r2SCAN+rVV10 run on hydroxylated α-Al2O3(0001) (15.3 bridging OH nm⁻²), reaction O-Si(OEt)3* + H2O → O-Si(OH)(OEt)2* + EtOH (co-reactant's ligand exchange; following O-H* + Si(OEt)4 → O-Si(OEt)3* + EtOH; the grafted Si is bonded to one O of the surface), cell area 1.37 nm² finished: new Si-O bond length in the product = 1.62 Å, new H-O bond length in the product = 0.98 Å
r2SCAN+rVV10 run on bare Mo(110) surface, reaction Ti(NMe2)3* → Ti(NMe2)2* + NMe2* (further dissociation; following Ti(NMe2)4 → Ti(NMe2)3* + NMe2*; the grafted Ti is bonded to four Mo of the surface), 1.12 nm² supercell (remark: not checked against measurements) finished: activation energy = 0.65 eV, reverse barrier = 0.24 eV
PBEsol on HSE06 geometries run on diamond cubic Si (Fd-3m), Te on Si's site next to a vacancy of Si, charge 0, spin 1, about C3v symmetry (remark: the ground state is unsure) finished: total silicon spin population = 1.97 electrons, total tellurium spin population = 0.03 electrons
HSE06 on r2SCAN geometries run on amorphous Ga-Zn mixed oxide with a molar Ga-to-Zn ratio of 5:1, O atom (bonded to 2 Ga and 1 Zn at 1.82 to 1.95 Å) (the higher in coupling of 2 such), melt-quench model no. 8, without defects (remark: such values missed their lab check; a learned potential made the glass) finished: ¹⁷O quadrupolar coupling constant C_Q = 5.64 MHz
r2SCAN+rVV10 run on GaN, layered hexagonal, buckling suppressed by constraint, cation-site dopants Sr (12.5%) and Zr (12.5%), fully relaxed, single Ga36Sr6Zr6N48 SQS (remark: not checked against measurements) finished: a-axis length = 3.480 Å, lattice constant c = 4.778 Å
PBEsol ΔSCF on r2SCAN geometries run on 4H-SiC, defect pair of a Cl substitutional on C and a B substitutional on C, 4H polytype, charge -2, on the C site with 4 Si at 1.88 to 1.90 Å and the C site with 4 Si at 1.89 Å, atom: B with 4 Si at 1.86 to 1.92 Å, part of the defect (remark: such values missed their lab check, which had only other elements) finished: B 1s core-level binding energy shift relative to substitutional B on the Si site in charge state -1 = -3.55 eV
r2SCAN run on bixbyite Sc2O3, defect pair of a Zr substitutional on Sc and a Zr substitutional on Sc, lowest-energy structure taken separately for each charge (remark: not checked against measurements) finished: relaxation volume for q = -1, E_F at the VBM = 8.7 Å3, relaxation volume ΔV_rel of the -1 charge state, Fermi energy at the conduction band edge = 7.3 Å3
r2SCAN run on cubic Y2O3 (Ia-3), Cu substitutional on Y, Y site surrounded by 6 O atoms averaging 2.28 Å away, m_tot(q = +1) = 1 μB, m_tot(q = 0) = 2 μB, q = +1 not in its ground-state configuration (remark: may be a broken-symmetry spin state) finished: offset ΔQ of the potential energy curve minima for charge states +1 and 0 = 1.93 amu^½ Å, max. atomic displacement, +1/0 = 0.16 Å
r2SCAN run on interstitial C near the interface of nitrided SiO2 on 4H-SiC(11-20), 7.3 Å into the 4H-SiC from interface 2, bonded to 1 C + 2 Si at charge +2, bonded to 1 C + 3 Si at charge -2 (remark: one site in one model; the same calculation in HSE06 missed its lab check) finished: defect level (+2/+1) above E_V of 4H-SiC = 0.55 eV, defect level (+1/0) above E_V of 4H-SiC = 1.13 eV, defect level (0/-1) above E_V of 4H-SiC = 2.28 eV, defect level (-1/-2) above E_V of 4H-SiC = 2.44 eV
rev-vdW-DF2 run on SiH2I2 on the Ni/Si-terminated (111) surface of NiSi at an initial I coverage of 5.2 atoms nm⁻², supercell area of 1.16 nm² (remark: it may split as it lands) finished: net adsorbate charge (Bader partitioning of the electron density) = -0.02 e, adsorbate-induced work function change = 0.19 eV, maximum harmonic vibrational wavenumber of the adsorbate = 2191 cm-1
r2SCAN ΔSCF on r2SCAN+rVV10 geometries run on pristine C54 TiSi2(001), Br atom (bonded to Ti of the surface; one of 2 alike) of reacted Br2 (split into 2 × Br (on Ti)), at a coverage of 0.64/nm² (remark: not checked against measurements; the thin slab distorts; the surface is metastable, as it has a lower form; other products may be lower) finished: Br 3d5/2 XPS BE shift (ref. Br bonded to Br in Br2 gas, adsorbate-free surface WF added) = -5.27 eV, bromine 3d5/2 binding energy shift excluding final-state relaxation (measured from Br bonded to one neighbouring Br in Br2 vapour, aligned to the vacuum level by adding the adsorbate-free work function) = -2.36 eV, Br 3d5/2 binding-energy shift due to final-state effects (relative to Br bonded to Br in Br2 gas, with the adsorbate-free surface's work function added) = -2.91 eV
HSE06//r2SCAN+rVV10 run on initially bare amorphous InGaZnO4, after replacing 3.4 O per nm² by 2 F each, removal of one surface atom as InF3(g), 1.16 nm² cell (remark: not checked against measurements; a rebuilt layer, which a real surface needn't reach; an upper bound; one patch of a glass that a learned potential made) finished: lowest removal energy found among the sites, with any ligands supplied by the surface = 4.21 eV
r2SCAN+rVV10 run on hydroxylated (-111) surface of monoclinic HfO2 with 2.3 terminal OH/nm² and 2.3 bridging OH/nm², band of the Mo-C stretch of C bonded to Mo and O (mixed with the skeletal bend at C bonded to Mo and O; the lower in wavenumber of 2 such; one mode per cell) at the reacting site after the step Mo(CO)6 → Mo(CO)5* + CO, 1.3 nm² surface cell (remark: the product may have lower forms) finished: bond length averaged over the stretching bonds = 2.069 Å, Cartesian spring constant between the bonded atoms along the internuclear axis = 2.6 eV/Å², weight of the assigned motion in the band = 54 %
rev-vdW-DF2 run on Ta(CH3OH)(CH3O)4(NH2) adsorbed on N-terminated ε-TaN(10-11) (remark: some starts fell apart, so it may be short-lived) finished: intramolecular Ta–N bond length of the adsorbed species = 2.22 Å
HSE06 on r2SCAN geometries run on In2O3 with an amorphous structure, In atom (bonded to 6 O; 3.51 Å from the defect) at an O vacancy holding one H (charge +1; as H on metal; the missing O was bonded to 4 In; nearest metals In at 2.3 Å, In at 2.4 Å, In at 2.5 Å, In at 2.6 Å and In at 3.5 Å) (remark: such values missed their lab check, which had only other elements; a learned potential made the glass) finished: C_Q(¹¹⁵In) = -175 MHz
PBEsol run on anatase-type TiO2 containing 1 interstitial Li and 1 Ti-site Sc for every 16 formula units, most stable arrangement identified, unstressed, Pmm2 (No. 25), ideal anatase frame with a ≤ b (remark: the same calculation in r2SCAN+rVV10 missed its lab check) finished: soft-mode frequency (E ∥ a) = 51 cm-1, b-axis soft-mode frequency = 65 cm-1, ω_soft (E ∥ c) = 318 cm-1, a-axis soft-mode contribution normalized to the a-axis ionic dielectric constant = 0.35, fractional soft-mode contribution to ε_ion along b = 0.12, relative contribution of the soft mode to the lattice dielectric constant along c = 0.11
transition-state theory with Eckart tunneling on PW6B95-D3(BJ)//ωB97X-D3(BJ) run on gas-phase abstraction ScCp2Cl + H → ScCp2 + HCl (remark: not checked against measurements) finished: log10(k_∞/cm³ molecule⁻¹ s⁻¹) at 100 °C = -15.3, log10(k_∞/cm³ molecule⁻¹ s⁻¹) at 200 °C = -14.0, log10(k_∞/cm³ molecule⁻¹ s⁻¹) at 300 °C = -13.3, log10(k_∞/cm³ molecule⁻¹ s⁻¹) at 400 °C = -12.8
HSE06+D3(BJ) run on V_Mo near the a-HfO2/1L-MoS2 interface, 3.1 Å into the 2D MoS2 monolayer from interface 2, 6 S nearest neighbours (remark: one site in one model; a broken-symmetry spin state) finished: total spin magnetization in charge state +3 = 1 μ_B, smallest S-S interatomic distance across the vacant site (charge state +3) = 2.05 Å, highest Hirshfeld atomic spin density, on S, q = +3 = 0.50 μ_B
r2SCAN-D4//ωB97X-D3(BJ) run on gas-phase ion-pair formation e⁻ + As(NMe2) → As⁻ + NMe2⁺ (rearranged) + e⁻ (remark: not checked against measurements; a ground state's spin is unsure) finished: minimum energy thermochemically required for the reaction at 0 K = 7.29 eV
optB88-vdW//rev-vdW-DF2 run on atomic oxygen adsorbed on ruthenium (0001) with fluorine preadsorbed at 11.8 atoms/nm², supercell area of 1.02 nm² (remark: the same calculation in rev-vdW-DF2 missed its lab check on clean surfaces) finished: ΔE_form (ref. H2O(g) and H2(g)) = 0.45 eV, coverage-induced change in adsorption energy from the clean surface (positive if weaker) = 1.14 eV
HSE06 on r2SCAN geometries run on amorphous In-Ga mixed oxide with a molar In-to-Ga ratio of 2:1, In atom (bonded to 6 O at 2.10 to 2.24 Å), melt-quench model no. 3, without defects (remark: such values missed their lab check, which had only other elements; a learned potential made the glass) finished: C_Q(¹¹⁵In) = 125 MHz
optB88-vdW on rev-vdW-DF2 geometries run on pristine (10-10) face of AlN, ordered monolayer of the carboxylic acid C8H8O2 (R-COOH → RCOO* + H*, R = benzyl, H* on a surface anion), coverage 2.59 molecules nm⁻², 2 per surface cell (remark: this kind of calculation missed its lab check; such changes were mostly too negative) finished: WF shift vs. uncoated substrate (flat-band vacuum-level step) = -1.42 eV
HSE06-D3(BJ)//r2SCAN+rVV10 run on rutile-structured GeO2 (110) surface without adsorbates, etch step SOCl2(g) → Cl (on 1 Ge) + SOCl (on 1 Ge and 1 O) (SOCl2 breaking its S-Cl bond), cell area 1.07 nm² (remark: not checked against measurements; sensitive to the slab's thickness) finished: ΔE‡ relative to the adsorbed reactants = 0.27 eV, energy of the transition state with respect to the infinitely separated reactants = -0.80 eV, reverse barrier = 0.93 eV, overall activation energy (maximum energy increase from any state to any subsequent state) = 0.27 eV
B3LYP-D4/C-PCM with no outer waters run on [Al(C2H4NO2)3](aq), octahedral, singlet, ligand bound by 3 amine N and 3 carboxyl O; ligand, in any protonation state: glycinate finished: r(N–H) for the most positive H = 1.023 Å, ZPE = 564.4 kJ mol⁻¹, aluminum coordination number (CN) = 6